Calculated properties

| Formula | Symmetry | Method | Result |
|---|---|---|---|
| CsPbVS4 | P21/m | r²SCAN+rVV10 | field gradient Vzz (V) -1.45 ×10²¹ V/m²; field gradient's asymmetry (V) 0.32; quadrupole coupling size (V) 1.82 MHz; highest NQR line (V) 0.386 MHz |
| CuTiHf | I4mm | r²SCAN | field gradient Vzz (Hf) -4.67 ×10²¹ V/m²; field gradient's asymmetry (Hf) 0.00; quadrupole coupling size (Hf) 381 MHz; highest NQR line (Hf) 81.6 MHz; field gradient Vzz (Ti) -0.02 ×10²¹ V/m²; field gradient Vzz (Cu) -4.21 ×10²¹ V/m² |
| MnBi₂S₄ | Fd3̄m | r²SCAN+rVV10 | field gradient Vzz (Bi) -4.39 ×10²¹ V/m²; field gradient's asymmetry (Bi) 0.00; quadrupole coupling size (Bi) 44.8 MHz; highest NQR line (Bi) 7.47 MHz; field gradient Vzz (Mn) 0.00 ×10²¹ V/m²; field gradient Vzz (S) 2.93 ×10²¹ V/m² |
| C₇H₁₁NNiO₈ | P1̄ | r²SCAN+U+rVV10 | field gradient Vzz (N) -7.37 ×10²¹ V/m²; field gradient's asymmetry (N) 0.25; quadrupole coupling size (N) 3.64 MHz; highest NQR line (N) 2.96 MHz |
| Pd₃As₂ | Ibam | r²SCAN | field gradient Vzz (As) 7.35 ×10²¹ V/m²; field gradient's asymmetry (As) 0.46; quadrupole coupling size (As) 55.3 MHz; highest NQR line (As) 28.6 MHz |
| VTiSi | Pnma | r²SCAN | field gradient Vzz (Ti) 1.50 ×10²¹ V/m²; field gradient's asymmetry (Ti) 0.04; quadrupole coupling size (Ti) 8.94 MHz; highest NQR line (Ti) 1.91 MHz; field gradient Vzz (V) -2.41 ×10²¹ V/m²; field gradient's asymmetry (V) 0.07 |
| VNa₂CsSe₄ | I4̄2m | r²SCAN+rVV10 | field gradient Vzz (Cs) -2.54 ×10²¹ V/m²; field gradient's asymmetry (Cs) 0.00; quadrupole coupling size (Cs) 0.211 MHz; highest NQR line (Cs) 0.045 MHz; field gradient Vzz (Na) 1.24 ×10²¹ V/m²; field gradient's asymmetry (Na) 0.00 |
| Sn₄GeS₆ | Cc | r²SCAN+rVV10 | field gradient Vzz (Ge) -4.13 ×10²¹ V/m²; field gradient's asymmetry (Ge) 0.13; quadrupole coupling size (Ge) 19.5 MHz; highest NQR line (Ge) 3.25 MHz |
| Au₅K | P6/mmm | r²SCAN | field gradient Vzz (K) 1.75 ×10²¹ V/m²; field gradient's asymmetry (K) 0.00; quadrupole coupling size (K) 2.56 MHz; highest NQR line (K) 1.28 MHz |
| C₁₆H₁₅FO₄ | P1̄ | r²SCAN+rVV10 | field gradient Vzz (F) 27.0 ×10²¹ V/m²; field gradient's asymmetry (F) 0.23 |
| InGa4Bi | P6/mmm | r²SCAN | field gradient Vzz (In) 2.64 ×10²¹ V/m²; field gradient's asymmetry (In) 0.00; quadrupole coupling size (In) 49.3 MHz; highest NQR line (In) 8.21 MHz; field gradient Vzz (Ga) 9.40 ×10²¹ V/m²; field gradient's asymmetry (Ga) 0.00 |
| Al₃Cu₂NiSc₂Y | Amm2 | r²SCAN | field gradient Vzz (Y) 1.03 ×10²¹ V/m²; field gradient's asymmetry (Y) 0.21; field gradient Vzz (Sc) -0.96 ×10²¹ V/m²; field gradient's asymmetry (Sc) 0.87; quadrupole coupling size (Sc) 5.12 MHz; highest NQR line (Sc) 1.01 MHz |
| Sn₂CaK₂S₄ | C2/m | r²SCAN+rVV10 | field gradient Vzz (K) 2.28 ×10²¹ V/m²; field gradient's asymmetry (K) 0.82; quadrupole coupling size (K) 3.33 MHz; highest NQR line (K) 1.84 MHz; field gradient Vzz (Ca) 0.99 ×10²¹ V/m²; field gradient's asymmetry (Ca) 0.02 |
| GaPt₂SrGe | P4/nmm | r²SCAN | field gradient Vzz (Sr) 0.73 ×10²¹ V/m²; field gradient's asymmetry (Sr) 0.00; quadrupole coupling size (Sr) 5.37 MHz; highest NQR line (Sr) 0.896 MHz; field gradient Vzz (Ga) -3.79 ×10²¹ V/m²; field gradient's asymmetry (Ga) 0.00 |
| Ba2Rh3PdBi4 | P-4m2 | r²SCAN+rVV10 | field gradient Vzz (Ba) -0.81 ×10²¹ V/m²; field gradient's asymmetry (Ba) 0.94; quadrupole coupling size (Ba) 4.63 MHz; highest NQR line (Ba) 2.63 MHz; field gradient Vzz (Pd) 4.15 ×10²¹ V/m²; field gradient's asymmetry (Pd) 0.00 |
| TaSr₃LiO₆ | R3̄c | r²SCAN | field gradient Vzz (Li) -0.056 ×10²¹ V/m²; field gradient's asymmetry (Li) 0.00; quadrupole coupling size (Li) 0.054 MHz; highest NQR line (Li) 0.027 MHz; field gradient Vzz (Sr) -4.19 ×10²¹ V/m²; field gradient's asymmetry (Sr) 0.72 |
| AgGaSeS | I212121 | r²SCAN | field gradient Vzz (Se) -17.1 ×10²¹ V/m²; field gradient's asymmetry (Se) 0.95; field gradient Vzz (S) -9.22 ×10²¹ V/m²; field gradient's asymmetry (S) 0.68; quadrupole coupling size (S) 15.5 MHz; highest NQR line (S) 8.31 MHz |
| Cr₂Rb₂GeSe₆ | C2/m | r²SCAN+rVV10 | field gradient Vzz (Rb) -7.33 ×10²¹ V/m²; field gradient's asymmetry (Rb) 0.02; quadrupole coupling size (Rb) 23.7 MHz; highest NQR line (Rb) 11.8 MHz; field gradient Vzz (Cr) 0.43 ×10²¹ V/m²; field gradient's asymmetry (Cr) 0.86 |
| Mg₂LaCa₂ | Cmcm | r²SCAN | field gradient Vzz (La) 0.85 ×10²¹ V/m²; field gradient's asymmetry (La) 0.34; quadrupole coupling size (La) 4.21 MHz; highest NQR line (La) 0.893 MHz |
| Cu₃Ta₄ | P6/mmm | r²SCAN | field gradient Vzz (Cu) -0.84 ×10²¹ V/m²; field gradient's asymmetry (Cu) 0.49; quadrupole coupling size (Cu) 4.49 MHz; highest NQR line (Cu) 2.33 MHz |
| CdPb₂BaBr₈ | P2/m | r²SCAN+rVV10 | field gradient Vzz (Ba) 6.21 ×10²¹ V/m²; field gradient's asymmetry (Ba) 0.62; quadrupole coupling size (Ba) 35.4 MHz; highest NQR line (Ba) 18.8 MHz; field gradient Vzz (Pb) 4.14 ×10²¹ V/m²; field gradient's asymmetry (Pb) 0.85 |
| NaAgC₂O₆ | R3̄ | r²SCAN | field gradient Vzz (C) 2.82 ×10²¹ V/m²; field gradient's asymmetry (C) 0.00; field gradient Vzz (O) 10.8 ×10²¹ V/m²; field gradient's asymmetry (O) 0.76; quadrupole coupling size (O) 6.66 MHz; highest NQR line (O) 1.83 MHz |
| BaB₄O₆F₂ | Cc | r²SCAN | field gradient Vzz (Ba) -9.74 ×10²¹ V/m²; field gradient's asymmetry (Ba) 0.85; quadrupole coupling size (Ba) 55.6 MHz; highest NQR line (Ba) 30.9 MHz |
| La3Zn2In3 | Cmcm | r²SCAN | field gradient Vzz (Zn) 2.00 ×10²¹ V/m²; field gradient's asymmetry (Zn) 0.16; quadrupole coupling size (Zn) 5.90 MHz; highest NQR line (Zn) 1.76 MHz |